[SOGGA] CrNb₃ (Fm-3m, no. 225), (110) surface, 9.0 Å film: specific surface energy = 2.6 J/m2
[r2SCAN+D3(BJ)] VMoRu (P4/nmm), (100) surface, 4.5 Å film (remark: doubtful): specific surface energy = 3.6 J/m2
[r2SCAN] Sn₄CuNiCa₂ (Amm2, no. 38), (010) surface, 6.5 Å film (remark: doubtful: the cell's symmetry or starting geometry may have kept it from a lower structure): specific surface energy = 0.8 J/m2
[PBEsol] W₅V₄ (I4/mmm, no. 139), (110) surface, 13.0 Å film: specific surface energy = 3.2 J/m2
[PBEsol] Ru₂TaMg (Fm-3m, no. 225), (110) surface, 8.8 Å film: specific surface energy = 2.5 J/m2
[SG4] PdTi₅Sb₂ (I4/mcm, no. 140), (100) surface, 10.4 Å film (remark: doubtful: it includes the strain energy of another functional's geometry): specific surface energy = 1.7 J/m2
[HSE06] NbNiO₄ (C2/m, no. 12), (001) surface, 12.2 Å film (remark: doubtful: it includes the strain energy of another functional's geometry): specific surface energy = -0.2 J/m2
[PBEsol] GaY₆Te₅ (C2/m, no. 12), (010) surface, 6.4 Å film: specific surface energy = 0.8 J/m2
[HSE06] Sn₃Cu₂Au (R-3, no. 148), (11-20) surface, 3.6 Å film (remark: doubtful: it includes the strain energy of another functional's geometry): specific surface energy = 0.6 J/m2
[PBEsol] Mg2Pd4AuBi (R-3m), (11-20) surface, 6.8 Å film: specific surface energy = 1.1 J/m2
[PET-OMAD-S (machine-learned potential)] ZnO (zinc oxide) (Pnma, no. 62), (001) surface, 7.8 Å film: specific surface energy = 0.5 J/m2
[LDA (VWN)] AgAu (P-3m1, no. 164), (0001) surface, 9.5 Å film (remark: doubtful: it includes the strain energy of another functional's geometry): specific surface energy = 1.0 J/m2
[HSE06] Sc5RhAg4 (P4/mmm), (101) surface, 13.0 Å film (remark: doubtful: it includes the strain energy of another functional's geometry): specific surface energy = 1.4 J/m2
[PBEsol] Ir₂Y₅ (C2/c, no. 15), (001) surface, 3.5 Å film: specific surface energy = 1.2 J/m2
[LDA] CuAl4 (R-3m), (0001) surface, 11.1 Å film (remark: doubtful: it includes the strain energy of another functional's geometry): specific surface energy = 1.0 J/m2
[SOGGA] Ba5ZnIn2 (Pbam), (010) surface, 7.1 Å film (remark: doubtful: it includes the strain energy of another functional's geometry): specific surface energy = 0.4 J/m2
[vdW-DF3-opt1] MoW₂Ta (Imm2, no. 44), (010) surface, 9.0 Å film (remark: doubtful: it includes the strain energy of another functional's geometry): specific surface energy = 3.3 J/m2
[BEEF-vdW] Sc7Ge2Te2 (Imm2), (010) surface, 20.6 Å film (remark: doubtful: it includes the strain energy of another functional's geometry): specific surface energy = 1.4 J/m2
[HSE06] Na₃Ba₃PBi₂ (P-62m, no. 189), (10-10) surface, 7.2 Å film: specific surface energy = 0.6 J/m2
[WC] Zn₂IrGe (P6₃/mmc, no. 194), (0001) surface, 8.2 Å film (remark: doubtful: it includes the strain energy of another functional's geometry): specific surface energy = 1.2 J/m2
[r2SCAN+D3(BJ)-ATM] In₅NP₄ (R3m, no. 160), (11-20) surface, 6.1 Å film: specific surface energy = 0.8 J/m2
[N12] HgTl₂GeTe₄ (I-42m, no. 121), (100) surface, 8.3 Å film (remark: doubtful: it includes the strain energy of another functional's geometry): specific surface energy = 0.1 J/m2
[PBEsol] Zn₅STe₄ (Imm2, no. 44), (100) surface, 6.3 Å film: specific surface energy = 0.4 J/m2
[SevenNet-0+D3(BJ) (machine-learned potential)] SrSbO₂Cl (Cmcm, no. 63), (100) surface, 8.5 Å film: specific surface energy = 1.1 J/m2